First-principles data

rock-salt indium nitride (space group Fm-3m, #225) by PBE -> bulk modulus B0 159 GPa [experimental value: bulk modulus = 170 GPa (rocksalt)]